| compound | symmetry | case | method | remark | relaxation volume ΔV_rel of the 0 charge state [Å^3] | rate of change of formation energy with (001) in-plane biaxial tensile strain at charge 0 [meV/%] | strain sensitivity of the defect formation energy under [100] uniaxial tensile stress, signed minimum over orientations (q = 0) [meV/%] | rate of change of the formation energy with uniaxial-stress tensile strain along [100], q = 0, highest value over orientations [meV/%] |
|---|---|---|---|---|---|---|---|---|
| alpha-quartz GeO2 | P3121, #152 | Vac_O–Hf_Ge pair, lowest formation energy configuration for each q | hybrid DFT (HSE06) | the pair may not be bound; not checked against measurements | 8.9 | -30 | -32 | 17 |